DFT results

| Formula | Space group | Theory | Result | lab value |
|---|---|---|---|---|
| RbNa3Mg4F12 | Im-3m | DFT-PBE | mass density 3.134 g/cm3; average distance from each atom to its closest neighbor 2.156 angstrom; a 7.980 angstrom; average distance from Rb to its 12 nearest neighbors 2.869 angstrom; average distance from Na to its 12 nearest neighbors 2.806 angstrom | - |
| La<sub>2</sub>SOTe | I-4m2 | DFT-PBEsol | mass density 5.889 g/cm3; average distance from each atom to its closest neighbor 2.799 angstrom; average distance from O to its 4 nearest neighbors 2.584 angstrom; average distance from S to its 4 nearest neighbors 2.584 angstrom | - |
| Fe<sub>2</sub>Co<sub>3</sub>PtNi<sub>2</sub> | R3m | DFT-PBE | mass density 10.45 g/cm3; average distance from each atom to its closest neighbor 2.499 angstrom; a 2.579 angstrom; c-axis lattice parameter 49.77 angstrom; average distance from Co to its 12 nearest neighbors 2.551 angstrom; average distance from Pt to its 12 nearest neighbors 2.640 angstrom | - |
| ordered ZnSi<sub>0.5</sub>Ge<sub>0.5</sub>P<sub>2</sub> | I-4 | DFT-PBE | mass density 3.712 g/cm3; average distance from each atom to its closest neighbor 2.309 angstrom; a 5.456 angstrom; c-axis lattice parameter 10.68 angstrom; average distance from Ge to its 4 nearest neighbors 2.354 angstrom; average distance from Si to its 4 nearest neighbors 2.272 angstrom | - |
| LiAg3Mg2C4O12 | P1 | DFT-PBEsol | mass density 4.374 g/cm3; average distance from each atom to its closest neighbor 1.536 angstrom; a 4.910 angstrom; unit-cell parameter b 6.312 angstrom; c-axis lattice parameter 7.969 angstrom; average distance from Ag to its 3 nearest neighbors 2.343 angstrom | - |
| YTh3N4 | Pm-3m | DFT-r2SCAN | mass density 10.44 g/cm3; average distance from each atom to its closest neighbor 2.557 angstrom; a 5.114 angstrom; average distance from Th to its 6 nearest neighbors 2.557 angstrom; average distance from Y to its 6 nearest neighbors 2.557 angstrom | - |
| ordered Al<sub>0.25</sub>In<sub>0.25</sub>Ga<sub>0.5</sub>Sb<sub>0.75</sub>As<sub>0.25</sub> | Pm | DFT-PBEsol | mass density 5.232 g/cm3; average distance from each atom to its closest neighbor 2.594 angstrom; a 7.102 angstrom; unit-cell parameter b 4.314 angstrom; c-axis lattice parameter 7.473 angstrom; conventional unit-cell parameter β 90.02 degrees | - |
| Hf<sub>4</sub>CN<sub>2</sub> | I-4m2 | DFT-PBE | mass density 13.11 g/cm3; average distance from each atom to its closest neighbor 2.242 angstrom; average distance from N to its 6 nearest neighbors 2.269 angstrom; average distance from C to its 6 nearest neighbors 2.286 angstrom | - |
| YSc<sub>3</sub>In<sub>2</sub>N<sub>6</sub> | Pmmm | DFT-PBEsol | mass density 6.079 g/cm3; average distance from each atom to its closest neighbor 2.284 angstrom; a 3.256 angstrom; unit-cell parameter b 4.655 angstrom; c-axis lattice parameter 9.685 angstrom; average distance from Sc to its 6 nearest neighbors 2.304 angstrom | - |
| ordered Hf<sub>0.5</sub>Zr<sub>0.5</sub>Si<sub>0.5</sub>Ge<sub>0.5</sub>O<sub>4</sub> | Pm | DFT-PBE | mass density 5.950 g/cm3; average distance from each atom to its closest neighbor 1.798 angstrom; a 5.548 angstrom; unit-cell parameter b 3.698 angstrom; c-axis lattice parameter 6.944 angstrom; conventional unit-cell parameter β 102.5 degrees | - |
| Co<sub>6</sub>NiPdSi<sub>8</sub> | R3 | DFT-r2SCAN | mass density 7.009 g/cm3; average distance from each atom to its closest neighbor 2.309 angstrom; a 6.270 angstrom; c-axis lattice parameter 15.52 angstrom; average distance from Ni to its 13 nearest neighbors 2.526 angstrom; average distance from Pd to its 13 nearest neighbors 2.588 angstrom | - |
| ordered SrTe<sub>0.75</sub>Se<sub>0.25</sub> | Pm-3m | DFT-PBEsol | mass density 4.857 g/cm3; average distance from each atom to its closest neighbor 3.262 angstrom; a 6.524 angstrom; average distance from Te to its 6 nearest neighbors 3.262 angstrom; average distance from Se to its 6 nearest neighbors 3.262 angstrom | - |
| V<sub>2</sub>SnMoO<sub>8</sub> | Immm | DFT-PBEsol | mass density 5.722 g/cm3; average distance from each atom to its closest neighbor 1.951 angstrom; a 6.089 angstrom; unit-cell parameter b 6.500 angstrom; c-axis lattice parameter 6.519 angstrom; average distance from V to its 6 nearest neighbors 1.952 angstrom | - |
| cesium trichlorogermanate (CsGeCl<sub>3</sub>) | P2<sub>1</sub>/m | DFT-PBEsol | mass density 3.175 g/cm3; average distance from each atom to its closest neighbor 2.561 angstrom; a 5.963 angstrom; unit-cell parameter b 7.069 angstrom; c-axis lattice parameter 8.066 angstrom; conventional unit-cell parameter β 106.4 degrees | CsGeCl3 (hexagonal): density = 3.15 g/cm³ (298 K) |
| Pb<sub>2</sub>ZrNbO<sub>6</sub> | Fm-3m | DFT-r2SCAN | mass density 8.303 g/cm3; average distance from each atom to its closest neighbor 2.200 angstrom; a 8.221 angstrom; average distance from Nb to its 6 nearest neighbors 2.012 angstrom; average distance from Zr to its 6 nearest neighbors 2.099 angstrom | - |
| Sn<sub>5</sub>Si<sub>4</sub>C<sub>3</sub> | Cm | DFT-PBE | mass density 5.099 g/cm3; average distance from each atom to its closest neighbor 2.104 angstrom; a 14.63 angstrom; unit-cell parameter b 3.601 angstrom; c-axis lattice parameter 9.682 angstrom; conventional unit-cell parameter β 108.7 degrees | - |
| MgGaAl<sub>14</sub> | R-3m | DFT (LDA) | mass density 2.991 g/cm3; average distance from each atom to its closest neighbor 2.762 angstrom; a 2.762 angstrom; c-axis lattice parameter 118.9 angstrom; average distance from Mg to its 12 nearest neighbors 2.869 angstrom; average distance from Ga to its 12 nearest neighbors 2.876 angstrom | - |
| CsKPdF<sub>6</sub> | F-43m | DFT-PBEsol | mass density 3.985 g/cm3; average distance from each atom to its closest neighbor 2.183 angstrom; a 8.681 angstrom; average distance from Cs to its 12 nearest neighbors 3.079 angstrom; average distance from K to its 12 nearest neighbors 3.079 angstrom | - |
| ordered TlAlPSb<sub>0.5</sub>As<sub>0.5</sub> | Pm | DFT-r2SCAN | mass density 5.664 g/cm3; average distance from each atom to its closest neighbor 2.536 angstrom; average distance from As to its 4 nearest neighbors 2.596 angstrom; average distance from Sb to its 4 nearest neighbors 2.726 angstrom | - |
| Mg<sub>4</sub>ZnCdO<sub>6</sub> | Pm | DFT-PBEsol | mass density 5.106 g/cm3; average distance from each atom to its closest neighbor 2.116 angstrom; a 5.288 angstrom; unit-cell parameter b 3.046 angstrom; c-axis lattice parameter 7.491 angstrom; conventional unit-cell parameter β 90.17 degrees | - |
| ordered Al<sub>0.25</sub>In<sub>0.5</sub>Ga<sub>0.25</sub>As | P-42m | DFT-PBEsol | mass density 5.119 g/cm3; average distance from each atom to its closest neighbor 2.512 angstrom; a 5.871 angstrom; c-axis lattice parameter 5.892 angstrom; average distance from In to its 4 nearest neighbors 2.611 angstrom; average distance from Al to its 4 nearest neighbors 2.478 angstrom | - |
| Na3CoF6 | Fm-3m | DFT-PBEsol | mass density 3.028 g/cm3; average distance from each atom to its closest neighbor 2.117 angstrom; a 8.096 angstrom; average distance from Na to its 6 nearest neighbors 2.626 angstrom | - |
| ordered AlP<sub>0.5</sub>Sb<sub>0.5</sub> | Cm | DFT-PBE | mass density 3.419 g/cm3; average distance from each atom to its closest neighbor 2.464 angstrom; a 13.69 angstrom; unit-cell parameter b 4.143 angstrom; c-axis lattice parameter 7.189 angstrom; conventional unit-cell parameter β 100.1 degrees | - |
| ordered K<sub>0.5</sub>Rb<sub>0.5</sub>SrCl<sub>3</sub> | Cmmm | DFT-r2SCAN | mass density 2.535 g/cm3; average distance from each atom to its closest neighbor 2.957 angstrom; a 10.86 angstrom; unit-cell parameter b 10.87 angstrom; c-axis lattice parameter 5.688 angstrom; average distance from Rb to its 8 nearest neighbors 3.614 angstrom | - |